Compound  System  Method  Remark  ¹⁷O C_Q [MHz]
low-density non-crystalline InGaZnO₄ (mass density 5.24 g/cm³)  O atom (bonded to 1 In, 1 Ga and 1 Zn; 2.86 Å from the defect) at an O vacancy holding one H (charge -1; as H on metal; the missing O was bonded to 2 In and 1 Zn; nearest metals In at 1.6 Å, In at 1.8 Å, Zn at 2.2 Å, Zn at 2.6 Å and In at 3.4 Å)  LAK on r2SCAN geometries  such values missed their lab check; a learned potential made the glass; metals trap two of the electrons, and in HSE06 such forms are almost never as stable as charge +1  4.46